Within ωB97M-V/C-PCM//B3LYP-D4, the aqueous cleavage of the Hf-O bond of Hf(OH)3-OTi(OH)3 (a cluster model of doped or mixed HfO2) by F⁻ (1 M etchant, 3 more waters treated explicitly, bond from the metal to the incoming group forms first) (remark: this method missed its lab check; the change with temperature is unreliable; the metal has fewer neighbors than in many solids, so may react far more easily than its film; the metal may hold too few waters; ωB97M-V's barriers on metals are below measured ones; forms with a further bridge, which can be much lower, were left out) is found to have a log10 of the per-bond transition state theory rate in s⁻¹ at 80 °C in 1 M etchant of 1.8.
Within r2SCAN meta-GGA, N on O's site in amorphous In-Zn oxide (In:Zn = 1:5) (Fermi level at the conduction band minimum, against ½N2 and ½O2) (remark: a learned potential made the glass; not checked against measurements, and a related check on crystals missed) is found to have a standard deviation of the defect formation energy across sites (q = +1) of 0.36 eV and a standard deviation of the defect formation energy across sites (q = -1) of 0.19 eV.